[Ag(NH3)2]⁺ in aqueous solution, linear singlet complex / B3LYP-D4/C-PCM with no outer waters / largest harmonic wavenumber 3564 cm-1
[RuO2F(OH)2]⁻ dissolved in water, trig. bipyramidal, 2S + 1 = 1 / B3LYP-D4/C-PCM with no outer waters (remark: a closed shell was kept, though an open one is lower) / largest harmonic wavenumber 3745 cm-1
aqueous [SnF5(H2O)]⁻, octahedral, singlet / B3LYP-D4/C-PCM with no outer waters / largest harmonic wavenumber 3780 cm-1
[Fe(OH)4]2− in water, tetrahedral, quintet / B3LYP-D4/C-PCM with no outer waters / largest harmonic wavenumber 3811 cm-1
aqueous [Ru(HO2)(OH)(H2O)4]⁺, octahedral, doublet, ligand bound by 1 O, protonated at O; ligand, in any protonation state: peroxide / B3LYP-D4/C-PCM with no outer waters / largest harmonic wavenumber 3809 cm-1
aqueous [Fe(NH2OH)2(H2O)4]³⁺, octahedral, sextet, ligand bound by 2 O on N, protonated at amine N ×2; ligand, in any protonation state: hydroxylamine / B3LYP-D4/C-PCM with no outer waters / largest harmonic wavenumber 3808 cm-1
aqueous [PbF2(H2O)], distorted trigonal pyramidal, singlet / B3LYP-D4/C-PCM with no outer waters / largest harmonic wavenumber 3819 cm-1
aqueous [TeF5]⁻, distorted square pyramidal, singlet / B3LYP-D4/C-PCM with no outer waters / largest harmonic wavenumber 562 cm-1
aqueous [Zn(CN)(H2O)5]⁺, octahedral, singlet, ligand bound by 1 C; ligand, in any protonation state: cyanide / B3LYP-D4/C-PCM with no outer waters / largest harmonic wavenumber 3831 cm-1
aqueous [RuF5(H2O)]⁻, octahedral, triplet / B3LYP-D4/C-PCM with no outer waters / largest harmonic wavenumber 3777 cm-1
[Zr(H2O)8]⁴⁺ ion in water, geometry: square antiprism, spin state: singlet / B3LYP-D4/C-PCM with no outer waters / largest harmonic wavenumber 3806 cm-1
[Hf(C2H5O7P2)(OH)(H2O)3](aq), pentagonal bipyramidal, singlet, ligand bound by 3 phosphoryl O, protonated at alcohol O and phosphoryl O; ligand, in any protonation state: 1-hydroxyethane-1,1-diphosphonate / B3LYP-D4/C-PCM with no outer waters / largest harmonic wavenumber 3908 cm-1
[TaF3(OH)2(H2O)](aq), octahedral, spin multiplicity 1 / B3LYP-D4/C-PCM with no outer waters / largest harmonic wavenumber 3876 cm-1
aqueous [InCl6]³⁻, octahedral, singlet / B3LYP-D4/C-PCM with no outer waters / largest harmonic wavenumber 233 cm-1
aqueous [Au(C3H4N2)(H2O)3]³⁺, square planar, singlet, ligand bound by 1 ring N, protonated at ring N; ligand, in any protonation state: imidazole / B3LYP-D4/C-PCM with no outer waters / largest harmonic wavenumber 3707 cm-1
[HfF4(H2O)2](aq), octahedral, spin multiplicity 1 / B3LYP-D4/C-PCM with no outer waters / largest harmonic wavenumber 3824 cm-1
aqueous [Ga(C5H7O2)(H2O)4]²⁺, octahedral, singlet, ligand bound by 2 carbonyl O; ligand, in any protonation state: acetylacetonate / B3LYP-D4/C-PCM with no outer waters / largest harmonic wavenumber 3794 cm-1
[ZnF2(H2O)4](aq), octahedral, spin multiplicity 1 / B3LYP-D4/C-PCM with no outer waters / largest harmonic wavenumber 3836 cm-1
[Mg(C2H4O7P2)(H2O)4]2− in water, octahedral, singlet, ligand bound by 2 phosphoryl O, protonated at alcohol O; ligand, in any protonation state: 1-hydroxyethane-1,1-diphosphonate / B3LYP-D4/C-PCM with no outer waters / largest harmonic wavenumber 3842 cm-1
[CdCl2(H2O)4](aq), octahedral, spin multiplicity 1 / B3LYP-D4/C-PCM with no outer waters / largest harmonic wavenumber 3831 cm-1
[NbO(H2PO4)(OH)2(H2O)2](aq), distorted octahedral, singlet, ligand bound by 1 phosphoryl O, protonated at phosphoryl O ×2; ligand, in any protonation state: phosphate / B3LYP-D4/C-PCM with no outer waters / largest harmonic wavenumber 3809 cm-1
aqueous [VF4(H2O)2], octahedral, doublet / B3LYP-D4/C-PCM with no outer waters / largest harmonic wavenumber 3810 cm-1
solute C2H2O4 in liquid H2O, singlet, protonated at carboxyl O ×2; ligand, in any protonation state: oxalate / B3LYP-D4/C-PCM with no outer waters / largest harmonic wavenumber 3676 cm-1
[Mo(OH)3(H2O)3]⁺ in aqueous solution, distorted octahedral, triplet / B3LYP-D4/C-PCM with no outer waters / largest harmonic wavenumber 3825 cm-1
[MoO3(C2H4NO2)(OH)]2− in water, distorted trigonal bipyramidal, singlet, ligand bound by 1 amine N; ligand, in any protonation state: glycinate / B3LYP-D4/C-PCM with no outer waters / largest harmonic wavenumber 3560 cm-1
[Fe(CN)(H2O)5]⁺ in aqueous solution, octahedral, quintet, ligand bound by 1 C; ligand, in any protonation state: cyanide / B3LYP-D4/C-PCM with no outer waters / largest harmonic wavenumber 3834 cm-1
aqueous [Al(NO2)(H2O)5]²⁺, octahedral, singlet, ligand bound by 1 O; ligand, in any protonation state: nitrite / B3LYP-D4/C-PCM with no outer waters / largest harmonic wavenumber 3806 cm-1
aqueous [WO2Cl(OH)2(H2O)]⁻, distorted octahedral, singlet / B3LYP-D4/C-PCM with no outer waters / largest harmonic wavenumber 3812 cm-1
[MoO(O2)2(H2O)2](aq), distorted pentagonal bipyramidal, singlet, ligand bound by 4 O; ligand, in any protonation state: peroxide / B3LYP-D4/C-PCM with no outer waters / largest harmonic wavenumber 3836 cm-1
[MnF3(H2O)3](aq), quintet complex with an octahedral structure / B3LYP-D4/C-PCM with no outer waters / largest harmonic wavenumber 3829 cm-1
[Cu(C6H5O2)(OH)]⁻ dissolved in water, linear, singlet, ligand bound by 1 phenolic O, protonated at phenolic O; ligand, in any protonation state: catecholate / B3LYP-D4/C-PCM with no outer waters / largest harmonic wavenumber 3797 cm-1
[VF3(H2O)3]⁻ dissolved in water, octahedrally coordinated, quartet spin state / B3LYP-D4/C-PCM with no outer waters / largest harmonic wavenumber 3826 cm-1